Simulation summary

When the Mg + Fe system (two neutral atoms in free space) (lowest-energy state found, with respect to the isolated atoms) is calculated with scalar-relativistic LDA (remark: not checked against measurements), the two-body interaction energy at 1.6 Å separation is 3.878 eV, the two-body interaction energy at 1.8 Å separation is 1.367 eV, the two-body interaction energy at 2 Å separation is -0.040 eV, the two-body interaction energy at 2.2 Å separation is -0.664 eV and the two-body interaction energy at 2.4 Å separation is -0.856 eV.

When the reaction [C4H9O3P]H* + Ru(EtCp)2 → [C4H9O3P]Ru(EtCp)* + EtCpH (Ru(EtCp)2 = bis(ethylcyclopentadienyl)ruthenium) at a full inhibitor layer of butylphosphonic acid (bound by BuPO3H2 → PC4H10O3* + ½ H2; 5.9 per nm²), less one molecule per cell, on bare Mo(110) (1.54 nm² cell) is calculated with r2SCAN+rVV10 (remark: not checked against measurements; from a constrained structure, not a true saddle; the reference layer relaxed to a lower form), the transition-state energy relative to the separated reactants is 6.37 eV and the reaction barrier from the adsorbed state is 7.03 eV.

We ran scalar-relativistic LDA on the Ar + Co system (two neutral atoms in free space) (lowest-energy state found, with respect to the isolated atoms) (remark: not checked against measurements) and found that its two-body interaction energy at 0.2 Å separation is 9197.2 eV, its two-body interaction energy at 0.25 Å separation is 5741.0 eV, its two-body interaction energy at 0.3 Å separation is 3727.3 eV, its two-body interaction energy at 0.35 Å separation is 2493.6 eV, its two-body interaction energy at 0.4 Å separation is 1730.6 eV and its two-body interaction energy at 0.45 Å separation is 1246.9 eV.

When Al-doped rutile TiO2 with 2 Al replacing Ti and 1 O vacancy per 8 formula units (lowest-energy configuration found, (101) film under +2% biaxial strain, space group P1, ideal rutile axes, single domain, 0 K, constant strain) is calculated with r2SCAN+rVV10 with PBEsol's Born charges and ε∞ (remark: this method missed its lab check; the cell is polar, so this may be a frozen ferroelectric's response; undoped rutile TiO2 comes out much too soft), the effective out-of-plane k value over ±1 MV/cm is 62.2, the field-induced polarization perpendicular to the film at 1 MV/cm, for the stiffer field polarity is 5.29 μC/cm² and the electrostatic energy density stored at 1 MV/cm in the dielectrically stiffer direction along the film normal is 2.60 J/cm³.

When the removal of one surface atom as GeF4(g) on initially bare Si0.5Ge0.5(100), with buckled dimers (p(2×2)), after adsorbing 9.8 F per nm² (1.23 nm² cell) is calculated with r2SCAN+rVV10 (remark: not checked against measurements; a rebuilt layer, which a real surface needn't reach; an upper bound; one random arrangement of the alloy), the energy required for removal at the least strongly held site found, any ligands being taken from the surface is 6.18 eV.

When the F_O defect in baddeleyite-type HfO2 (threefold-coordinated O site, -1 charge state, free-carrier scattering neglected, defect concentration 1×10²⁰ cm⁻³, directionally averaged) is calculated with r2SCAN + T-matrix and Boltzmann transport (remark: this method missed its lab check on dopants that give free carriers; the defect's scattering is probably a little low; the change in the bonds probably reaches beyond the atoms calculated; the host's anharmonic force constants fit less well than usual; sensitive to a small gap between the defect's levels), the lattice thermal conductivity κ_L at room temperature including only the force-constant perturbation of the defect is 11.2 W m⁻¹ K⁻¹.

We ran r2SCAN + Landauer transport on the (3 1 -7)/(-1 -5 7) asymmetric boundary (θ = 107°) in the C54 phase of TiSi2 (cell axes named in order of increasing length, a, b, c) (remark: this method missed its lab check on pure metals' clean boundaries; a form of nearly equal energy has another resistance) and found that its area-normalized resistance is 1.98 fΩ m², its mean electron reflectivity is 54.6 % and its Landauer G/A is 0.2750 ×10¹⁵ S/m².

We ran scalar-relativistic r2SCAN on an isolated pair of neutral Cl and Br atoms (lowest electronic state found, positive if the Br end is positive) and found that its dipole moment μ at an interatomic distance of 0.5 Å is 0.59 D, its dipole moment μ at an interatomic distance of 0.6 Å is 0.57 D, its dipole moment μ at an interatomic distance of 0.7 Å is 0.80 D, its dipole moment μ at an interatomic distance of 0.8 Å is -0.12 D, its dipole moment μ at an interatomic distance of 0.9 Å is -0.27 D and its dipole moment μ at an interatomic distance of 1 Å is -0.44 D.

When the gas-phase reaction SiH3Cl + NH3 → SiH2Cl(NH2) + H2 is calculated with transition-state theory on PBE0-D3(BJ) (remark: not checked against measurements; the barrier from the reactants' complex may be much higher), the log10(k′/s⁻¹), with k′ the pseudo-first-order rate constant at 100 Pa co-reactant and 200 °C is -10.7, the log10(k′/s⁻¹), with k′ the pseudo-first-order rate constant at 100 Pa co-reactant and 300 °C is -8.3 and the log10(k′/s⁻¹), with k′ the pseudo-first-order rate constant at 100 Pa co-reactant and 400 °C is -6.6.

We ran DFT-r2SCAN on magnesium on the indium site with added hydrogen near the interface of a-HfO2 on a-In2O3 (at a depth of 3.0 Å in amorphous In2O3 from interface 1) (remark: one site in one model; includes a wider rearrangement of the stack; not checked against measurements) and found that its E_b (positive if bound) vs. interstitial H 4.9 Å into amorphous In2O3, E_F at mid-gap of amorphous In2O3 is 0.26 eV.

We ran DFT-r2SCAN on a regular Si-Si bond near the interface of Si4O5N2 on Si(001) (1.0 Å into the Si from interface 1, total charge 0, reaction: Si-Si + H2 → Si-H + H-Si) (remark: one path at one site in one model; not checked against measurements) and found that its energy of the initial state with respect to the neutral site plus free H2 is -0.03 eV, its apparent activation energy relative to the separated neutral site and gas-phase H2 is 2.10 eV and its relative energy of the final state (zero: separated neutral site and H2 gas molecule) is 0.43 eV.

We ran DFT (LDA) on Zr-doped rutile TiO2 (2 Zr replacing Ti in 8 formula units) (single quasi-random cell, stress σ = 0, SG P1, a ≤ b (ideal rutile axes)) (remark: the same calculation in r2SCAN+rVV10 missed its lab check; the cell is polar, so this may be a frozen ferroelectric's response; undoped rutile TiO2 comes out much too soft) and found that its soft-mode frequency along the a axis is 27 1/cm, its soft phonon frequency for polarization along b is 27 1/cm, its frequency of the soft mode polarized along c is 192 1/cm, its soft-mode share of the a-axis lattice permittivity is 0.13, its soft-mode dielectric strength normalised to the sum over all polar phonons (E ∥ b) is 0.19 and its soft-mode fraction of the ionic dielectric constant along c is 0.68.

We ran LAK on r2SCAN geometries on a Ga atom (neighbours O at 1.84, 1.89, 1.95, 2.01 and 2.02 Å; nearest metal Ga at 2.81 Å; 4.15 Å from the defect) at an O vacancy (charge +1; the missing O was bonded to 2 Ga and 2 Zn; nearest metals Ga at 1.8 Å, Zn at 2.0 Å, Zn at 2.2 Å, Ga at 2.3 Å and Ga at 3.2 Å) in amorphous ternary oxide containing gallium and zinc in a mole ratio of 5 to 1 (remark: a learned potential made the glass; this form is never the stable one in HSE06) and found that its integrated s spin density within the atom's PAW sphere is 0.005 electrons, its p component of the local spin magnetization in the PAW sphere is 0.005 electrons and its n_d↑ − n_d↓ in the atom's PAW sphere is 0.001 electrons.

When the reaction Hf(OtBu)4 → Hf(OtBu)3* + OtBu* (Hf(OtBu)4 = tetrakis(tert-butoxo)hafnium) at a full inhibitor layer of butylphosphonic acid (bound by BuPO3H2 → PC4H10O3* + ½ H2; 5.7 per nm²), less one molecule per cell, on clean (0001) surface of ruthenium (1.57 nm² supercell, gas pressure 10 Pa) is calculated with transition-state theory on optB88-vdW//r2SCAN+rVV10 (remark: not checked against measurements; a surface atom is drawn up, over an unknown barrier; from a constrained structure, not a true saddle; the final products' energy is unknown; the reference layer relaxed to a lower form; with estimated vibrations), the log10 of the net rate per site in s⁻¹ at 150 °C, ignoring competing reactions is -83.1, the log10 of the net rate per site in s⁻¹ at 250 °C, ignoring competing reactions is -68.3 and the log10 of the net rate per site in s⁻¹ at 350 °C, ignoring competing reactions is -58.1.

We ran r2SCAN-D4//ωB97X-D3(BJ) on the gas-phase dissociative ionization e⁻ + SiMe2(NEtMe) → SiMe(NEtMe) + CH3⁺ + 2 e⁻ (remark: not checked against measurements) and found that its minimum energy thermochemically required for the reaction at 0 K is 12.27 eV.

We ran HSE06-D3(BJ)//r2SCAN+rVV10 on the reaction Pb* + 2 F* + Hacac(g) → Pb vacancy + PbF(acac)(g) + HF(g) at a top Pb atom (originally bonded to 7 F) on β-PbF2(111) slab (surface unit cell of 1.35 nm²) (remark: r2SCAN+rVV10 missed its lab check on which materials etch; the vacancy's form may be peculiar to r2SCAN+rVV10) and found that its net reaction energy per atom removed is 2.82 eV.

We ran r2SCAN+rVV10 on a 6-atom Pd cluster on the bare TiN(100) surface (lowest-lying isomer found, unreacted with the support) (remark: this method missed its lab check; a larger cell may hold a lower, longer shape; this method wrongly makes the bulk metal magnetic) and found that its formation energy per atom with respect to bulk metal is 0.86 eV.

We ran transition-state theory on rev-vdW-DF2//r2SCAN+rVV10 (no better than guessing on published processes) on the initial uptake of bis(ethylcyclopentadienyl)ruthenium after the inhibitor trimethoxy(phenyl)silane (100 Pa; a layer with a one-molecule gap in each cell wherever it stays) on bare TiN(100) versus methylated amorphous SiO2 (a model of SiOCH), with 2.8 Si-CH3 and 1.4 OH per nm² (gas-phase precursor at a pressure of 10 Pa) (remark: this method missed its lab check on sticking probabilities; first steps on ideal surfaces, not a film's selectivity; one patch of a glass that a learned potential made; the limits are for a further step that takes 1 s or no time; the slab may have a lower form; this approach missed its lab check on selectivity; uptake on SiOCH may be too high; uptake on TiN(100) is rough) and found that its lower limit of log10 of the uptake rate on TiN(100) over that on SiOCH at 150 °C is 14.1, its lower limit of log10 of the uptake rate on TiN(100) over that on SiOCH at 250 °C is 9.2, its lower limit of log10 of the uptake rate on TiN(100) over that on SiOCH at 350 °C is 7.1, its upper limit of the base-10 logarithm of the uptake rate on TiN(100) relative to SiOCH at 150 °C is 17.1, its upper limit of the base-10 logarithm of the uptake rate on TiN(100) relative to SiOCH at 250 °C is 12.3 and its upper limit of the base-10 logarithm of the uptake rate on TiN(100) relative to SiOCH at 350 °C is 9.7.

When CH3N(C)CHC adsorbed on Co(0001) is calculated with r2SCAN+rVV10//rev-vdW-DF2 (remark: the same calculation in rev-vdW-DF2 missed its lab check), the formation energy E_f with respect to gaseous CH4, NH3 and H2 is 5.82 eV.

We ran DFT-r2SCAN on the Mo_Y defect in cubic Y2O3 (Ia-3, cubic) (site 8a, first coordination shell 6 × O, average site–O distance 2.28 Å) (remark: the spin is unsure) and found that its on-site magnetic moment of Mo in the +1 charge state, integrated over the PAW sphere is 1.70 Bohr magnetons, its on-site magnetic moment of Mo in the 0 charge state, integrated over the PAW sphere is 2.54 Bohr magnetons and its on-site magnetic moment of Mo in the -1 charge state, integrated over the PAW sphere is 2.13 Bohr magnetons.

We ran LAK on r2SCAN geometries on a Zn atom (bonded to 4 O; 3.44 Å from the defect) at an O vacancy (charge 0; the missing O was bonded to 2 Ga and 1 Zn; nearest metals Ga at 1.5 Å, Ga at 1.8 Å, Ga at 3.2 Å, Zn at 3.3 Å and Zn at 3.4 Å) in amorphous indium gallium zinc oxide with an atomic ratio of In:Ga:Zn = 1:1:2 (remark: such values missed their lab check; a learned potential made the glass; includes a lasting rearrangement of the glass) and found that its QCC C_Q for Zn-67 is -18.1 MHz.

We ran transition-state theory on r2SCAN+rVV10 on the reaction [C8H11O2Si]* + Ru(tmm)(CO)3 → [C8H11O2Si]Ru(tmm)(CO)2* + CO (Ru(tmm)(CO)3 = tricarbonyl(trimethylenemethane)ruthenium) at a full inhibitor layer of trimethoxy(phenyl)silane (bound by SiPh(OMe)3 + H* → SiC8H11O2* + CH4O; 2.1 per nm²) on amorphous SiO2 film surface with an areal OH density of 4.1/nm² (1.45 nm² supercell, gas pressure 10 Pa) (remark: not checked against measurements; an unconfirmed saddle; one patch of a glass that a learned potential made; the slab has a lower form; with estimated vibrations) and found that its Arrhenius activation energy for reaction from the adsorbed state (250 °C) is 1.77 eV, its base-10 logarithm of the Arrhenius A factor for reaction from the adsorbed precursor state in s⁻¹ at 250 °C is 11.9, its log10 of the surface reaction rate constant relative to the adsorbed state, k in s⁻¹, T = 250 °C is -5.1, its log10(k_rev/s⁻¹) at 250 °C is 10.6 and its log10 of the reaction probability per surface collision at 250 °C is -17.2.

When MoSi2 (I4/mmm, tetragonal) (C11b structure, uniaxial tension along [001], all other stress components relaxed) is calculated with DFT-r2SCAN, the relative change in volume ΔV/V_0 under 1% tensile strain is 0.7 %, the relative change in volume ΔV/V_0 under 2.5% tensile strain is 1.6 %, the relative change in volume ΔV/V_0 under 5% tensile strain is 3.3 % and the relative change in volume ΔV/V_0 under 7.5% tensile strain is 5.0 %.

When the reaction O-H* + HfCl4 → O-HfCl3* + HCl on SiC (4H polytype, (0001) surface, one OH bound to each top Si) (0.98 nm² surface unit cell) is calculated with ωB97M-V//r2SCAN+rVV10 (remark: r2SCAN+rVV10 missed its lab check on barriers; an unconfirmed saddle; on the hexagonally stacked one of this polytype's two terraces), the reaction barrier from the adsorbed state is 0.42 eV and the transition-state energy relative to the separated reactants is -0.85 eV.